Calculated properties

Hf2In4Ga [P4/mbm], (100) surface, 5.0 Å film | GGA-PBEsol | surface energy σ 1.3 J/m^2
AcAuAsH [P3m1] | r²SCAN | lattice parameter a 4.458 Å | c-axis lattice parameter 4.677 Å
Ir4Co [C2/m], neutral C interstitial, 30-atom cell | r²SCAN | near-Fermi-level density of states (DOS, window half-width ≈ 0.4 eV) 0.865 states/eV per atom | near-E_F spin polarization -11.02 % | net spin magnetisation per cell 13.82 μ_B | largest on-site spin moment 1.976 μ_B
Mg4AgGa5(110) surface [P4/mmm], 6.3 Å thick | PET-MAD-S 1.6 (machine-learned potential) | surface energy σ 0.7 J/m^2